According to PBE, rhombohedral MgO$_{6}$Sn$_{2}$Zn in R3 has an electron band mass of 0.22 m_0.
According to AM05, cubic Br$_{3}$CdCs has an electron band mass of 0.13 m_0.
At the PBE level, orthorhombic Ge$_{2}$O$_{6}$Ti in C222 (remark: doubtful) shows an electron band mass of 1.82 m_0.
At the PBE+D3(BJ) level, trigonal Ge$_{2}$P$_{6}$Pb$_{3}$Sn in P31m (remark: doubtful: the gap is so narrow that the bands may be inverted) shows an electron band mass of 0.31 m_0.
At the PBEsol level, rhombohedral Mg$_{2}$O$_{6}$SiTi in R3 (remark: doubtful) shows an electron band mass of 5.44 m_0.
According to GLLB-SC, MgCd2ZnTe3S in P1 has an electron band mass of 0.15 m_0.
According to LDA, rhombohedral GaO$_{3}$Sc in R32 has an electron band mass of 0.45 m_0.
At the PBE level, rhombohedral ordered Ge$_{1.5}$Sn$_{1.5}$N$_{4}$ in R$\bar{3}$m shows an electron band mass of 0.10 m_0.
At the r2SCAN+rVV10 level, β-GaS in P6$_{3}$/mmc shows an electron band mass of 0.58 m_0.
At the WC level, In3AlGa2P5As in P1 shows an electron band mass of 0.07 m_0.
According to PBE, tetragonal AlHfNbO$_{8}$Zr in I$\bar{4}$ has an electron band mass of 1.36 m_0.
At the LDA level, trigonal Al$_{3}$GaSe$_{2}$Te$_{2}$ in P3m1 shows an electron band mass of 0.45 m_0.
According to PBE, monoclinic GeMg$_{2}$O$_{4}$Sn in Pm (remark: doubtful) has an electron band mass of 0.60 m_0.
According to revPBE+D3(BJ), SnZnSe2 in R3m has an electron band mass of 0.35 m_0.
According to PBEsol, orthorhombic Ge$_{2}$O$_{8}$SiSn in Imm2 has an electron band mass of 0.25 m_0.
According to PBE+D3(BJ), a sheet of W5S6Se4 in Cm (2 layers) (remark: doubtful) has an electron band mass of 0.65 m_0.
At the revPBE level, monoclinic CdNa$_{2}$Se$_{4}$Sn in C2/m (remark: doubtful: the gap is so narrow that the bands may be inverted) shows an electron band mass of 0.16 m_0.
According to mBJ, Th2SeS5 in Pm (remark: doubtful) has an electron band mass of 0.63 m_0.
According to rVV10, a nanosheet of monoclinic PtS$_{3}$Se$_{3}$Sn$_{2}$ in Cm (2 layers) has an electron band mass of 1.14 m_0.
According to PBEsol, rhombohedral AsAu$_{6}$PS$_{6}$ in R3 (remark: doubtful) has an electron band mass of 0.31 m_0.
At the PBE level, indium aluminum gallium sulfide (In₂AlGaS₆) in #146 shows an electron band mass of 0.11 m_0.
At the PBE level, Si3C2Ge in C2221 shows an electron band mass of 0.22 m_0.
According to r²SCAN, a nanosheet of trigonal P$_{2}$Pd$_{3}$S$_{8}$ in P$\bar{3}$m1 (1 layer) has an electron band mass of 1.74 m_0.
At the PBE level, monoclinic ordered AlP$_{0.25}$As$_{0.75}$ in Cm (remark: doubtful) shows an electron band mass of 0.32 m_0.
At the PBE level, monoclinic Hf$_{2}$O$_{12}$SnSr$_{4}$Zr in P2/m (remark: doubtful) shows an electron band mass of 0.45 m_0.
At the PBEsol level, orthorhombic Ga$_{2}$InN$_{5}$Sc$_{2}$ in Imm2 shows an electron band mass of 0.35 m_0.
At the LDA level, In2GaAl3N6 in P31m shows an electron band mass of 0.20 m_0.
According to PBE+D4, monoclinic BrClCs$_{2}$O$_{6}$ in Cm has an electron band mass of 1.03 m_0.
According to rev-vdW-DF2, rhombohedral GeSb$_{2}$Se$_{4}$ in R3m (remark: doubtful: the gap is so narrow that the bands may be inverted) has an electron band mass of 0.15 m_0.
According to PBEsol, orthorhombic Al$_{2}$N$_{4}$ScY in Pmmm has an electron band mass of 0.22 m_0.
According to PBE, Sr2CaMgC4O12 in Pm has an electron band mass of 1.77 m_0.
According to PBE+rVV10L, a sheet of HfSSe in P21/m (3 layers) (remark: doubtful: the result may have an error that comes from the set-up or the analysis) has an electron band mass of 0.40 m_0.